Simulation summary

crystal & symmetry & theory & result \\
\hline
TiAsTe4 & C2/m & r2SCAN+rVV10 & interband imaginary permittivity ε″ at 0.5 eV 35; interband imaginary permittivity ε″ at 0.75 eV 24; interband imaginary permittivity ε″ at 1 eV 30; interband imaginary permittivity ε″ at 1.25 eV 24; interband imaginary permittivity ε″ at 1.5 eV 20; interband imaginary permittivity ε″ at 2 eV 14 \\
ScY₂N₃ & Immm & r2SCAN shifted to the HSE06 gap & refractive index n along [100] at λ = 589 nm 3.13; refractive index at 589 nm for light polarized along b 3.22; refractive index n in the crystallographic c direction at λ = 589 nm 3.16 \\
Ag₂Ba₈As & Cm & DFT-r2SCAN & nearest-neighbour bond length d(Ba–As) 3.30 Å; nearest-neighbour bond length d(Ba–Ag) 3.35 Å \\
CaSn3Cl8 & R-3m & r2SCAN+rVV10 & formation energy relative to the convex hull 73 meV/atom; cohesive energy (E_coh) 3.47 eV atom⁻¹; crystal density 3.29 g/cc; SOC-corrected formation energy -1.534 eV atom⁻¹ \\
Sn₂Ag₂Sr₂Ba & R3̄m & DFT-r2SCAN & V/N 32.7 Å3/atom \\
ZnCaSrSbP & Cmc2₁ & r2SCAN+rVV10 & shear modulus 30.5 GPa; Young modulus 74.7 GPa; negative ratio of transverse to axial strain 0.22; crystal density 4.24 g/cc; bulk modulus B 43.7 GPa; A^U 0.24 \\
PdNi₃O & Pm3̄m & DFT-r2SCAN & dip position in the reflection spectrum 520 nm; dip reflectance 49 % \\
Al₂RbCsF₈ & R3̄ & DFT-r2SCAN & hole effective mass in the ab plane 19 m0; hole effective mass along the c axis 7.7 m0 \\
HfBi & Cmcm & DFT-r2SCAN & dip position in the reflection spectrum 420 nm; dip reflectance 46 % \\
LaGaSi2 & P-3m1 & DFT-r2SCAN & nearest-neighbour spacing d(Si–Si) 2.42 Å; nearest-neighbour bond length d(Ga–Si) 2.48 Å; nearest-neighbour bond length d(La–Si) 3.16 Å \\
WTlH₂Cl₈ & P1̄ & DFT-HSE06 & calculated lowest direct bandgap 1.37 eV \\
Al₉Fe₂Ca & P6/mmm & DFT-r2SCAN & ρλ product along the least favorable axis 63.3 ×10⁻¹⁶ Ω m² \\
AuV₇ & I4/mmm & DFT-r2SCAN & interband imaginary permittivity ε″ at 3 eV 25; interband imaginary permittivity ε″ at 5 eV 6.8 \\
CaSi₇N₁₀ & Pc & r2SCAN shifted to the HSE06 gap & absorption threshold for vertical transitions at α = 1 μm⁻¹ 5.65 eV; calculated absorption threshold measured from the band-gap energy 0.56 eV; absorption threshold for vertical transitions at α = 10 μm⁻¹ 6.03 eV; α at 589 nm (direct transitions only) 0.00 per μm; ideal solar cell efficiency η (thickness L = 0.5 μm, direct absorption) 0.0 % \\
Rh₄Sc₃ & R3̄ & DFT-r2SCAN & unscreened Drude ħω_p 2.82 eV; minimum unscreened plasma energy over polarizations 2.75 eV; position of the lowest plasmon resonance 10.53 eV; plasmonic figure of merit −ε′/ε″ at 633 nm 0.31; absorptance averaged over the solar spectrum in the opaque limit 41 %; luminous transmittance T_lum for a 10 nm thin film 30 % \\
Mn₄La₃SrO₁₂ & Im3̄m & DFT-r2SCAN & mean Mn spin magnetic moment including the spin polarization it induces 3.73 μB \\